gas-phase reaction CH2Br2 → CH2Br + Br / PBE0-D3(BJ) / d(C-Br) to the leaving ligand in the reactant: 1.920 Å / Wiberg-Mayer bond order to the leaving group (total): 1.01 / reciprocal of the compliance constant of the bond that breaks: 256 N/m / Q_Bader(L), L = leaving ligand, reactant geometry: -0.09 e / bond snapping energy (electronic, unrelaxed fragments): 316 kJ/mol